Simulation summary

When Ba$_{2}$Zn$_{2}$PSbF$_{2}$ in P4mm is calculated with HSE06 hybrid DFT, the average electron effective mass is 0.20 m0. When B2NP in P3m1 is calculated with DFT (PBEsol), the elastic stiffness coefficient c$_{44}$ is 167.4 GPa, the Poisson's ratio from the Hill-averaged bulk and shear moduli is 0.166, the empirically predicted hardness H$_{V}$ is 29.08 GPa, the longitudinal wave velocity of the polycrystalline aggregate is 12.30 km/s, the aggregate shear-wave velocity V$_{S}$ is 7.781 km/s and the θ$_{D}$ from the mean sound velocity is 1239 K.